Crystal, Space group, System, Theory, Remark, Result
RuRh, C2/m, -, PBE, -, density of states within about 0.4 eV of the Fermi energy 1.185 states/eV per atom; ΔE_mix vs. P63/mmc Ru and P63/mmc Rh 8.950 meV atom⁻¹
bismuth oxide (Bi13O20), I23, "neutral Bi-site vacancy (4-fold site), 33-site supercell", MS2, "doubtful: the average over energy may be far from the value at the Fermi level itself, and can even change the other way", density of states within about 0.4 eV of the Fermi energy 0.428 states/eV per atom
NbSe2Te2W, P-6m2, "In replacing W, 1 of 4 replaced", optB88-vdW, -, density of states within about 0.4 eV of the Fermi energy 0.642 states/eV per atom
iron cobalt phosphide (FeCoP), P-62m, -, LDA, "doubtful: the average over energy may be far from the value at the Fermi level itself, and can even change the other way", density of states within about 0.4 eV of the Fermi energy 0.733 states/eV per atom; spin polarisation in the vicinity of the Fermi level -51.76 %
hafnium tantalum niobium carbide (HfTa2Nb2C5), Cm, "neutral C-site vacancy (site 1 of 5), 30-site supercell", revPBE, -, density of states within about 0.4 eV of the Fermi energy 0.324 states/eV per atom
CGe4Si4Sn, Cm, "neutral Ge-site vacancy (site 1 of 4), 30-site supercell", vdW-DF-cx, -, density of states within about 0.4 eV of the Fermi energy 0.121 states/eV per atom
shandite-type Ni3Pb2Se2, R-3m, "Ga substituting for Pb (8-fold site), 25% Ga", MS2, doubtful, density of states within about 0.4 eV of the Fermi energy 0.431 states/eV per atom; spin polarisation in the vicinity of the Fermi level -32.98 %; M_tot per cell 1.981 μ_B; maximum atom-resolved spin moment 0.457 μ_B
SnSi7, P3m1, "neutral Si vacancy (site 3 of 7), 32-atom cell", PBEsol, -, density of states within about 0.4 eV of the Fermi energy 0.191 states/eV per atom
intermetallic Nb3Au, Pm-3n, -, r2SCAN, -, density of states within about 0.4 eV of the Fermi energy 1.111 states/eV per atom
2H-niobium(IV) selenide, -, "neutral O at an interstitial site, 24-site supercell", PBE+D3(BJ), -, density of states within about 0.4 eV of the Fermi energy 0.530 states/eV per atom
LiAuAsCl, Pmmn, "neutral As vacancy, 32-atom cell", PBEsol, -, density of states within about 0.4 eV of the Fermi energy 0.220 states/eV per atom
CHfNNb, P3m1, "S replacing N, 1 of 9 replaced", LDA, -, density of states within about 0.4 eV of the Fermi energy 0.230 states/eV per atom
intermetallic Nb3V3Ga2, R32, -, PBEsol, -, density of states within about 0.4 eV of the Fermi energy 1.398 states/eV per atom; spin polarisation in the vicinity of the Fermi level -3.29 %; maximum atom-resolved spin moment 0.275 μ_B
α-Al11La3, -, "Hf replacing La (site 1 of 2), dopant: Hf, 16.7%", SCAN, -, density of states within about 0.4 eV of the Fermi energy 0.377 states/eV per atom
Ti2InC, P63/mmc, "neutral C interstitial, 32-atom cell", r2SCAN, -, density of states within about 0.4 eV of the Fermi energy 0.410 states/eV per atom
GeSiTiV, Pmm2, "Ag replacing Ti (next to 4 Ge, 2 Si and 6 Ti), 1 of 8 replaced", r2SCAN, -, density of states within about 0.4 eV of the Fermi energy 0.671 states/eV per atom
GePdPtSi, Pm, -, PBEsol, -, density of states within about 0.4 eV of the Fermi energy 0.272 states/eV per atom
platinum nickel silicide (PtNi3Si4), R3, "Ge replacing Si (next to 6 Ni, 1 Pt and 6 Si), dopant: Ge, 12.5%", r2SCAN, -, density of states within about 0.4 eV of the Fermi energy 0.347 states/eV per atom
intermetallic La2Zn6Sn3, P-62m, -, LAK, -, density of states within about 0.4 eV of the Fermi energy 0.186 states/eV per atom
tungsten molybdenum silicide (WMoSi4), Cmmm, "neutral Si-site vacancy (next to 2 Mo, 5 Si and 3 W), 36-site supercell", rSCAN, -, density of states within about 0.4 eV of the Fermi energy 0.320 states/eV per atom
ZrAsP, Pmc21, -, TPSS, -, density of states within about 0.4 eV of the Fermi energy 0.175 states/eV per atom
tetragonal chromium monoboride, I41/amd, "(110) face, 5.1 Å slab", PBEsol, -, density of states within about 0.4 eV of the Fermi energy 0.733 states/eV per atom
S3SeTaW, P3m1, "P replacing S (site 1 of 3), dopant: P, 8.33%", LDA, -, density of states within about 0.4 eV of the Fermi energy 0.448 states/eV per atom
PdSe2, Pa-3, "Co substituting for Pd, 1 in 8", PBE, -, density of states within about 0.4 eV of the Fermi energy 0.592 states/eV per atom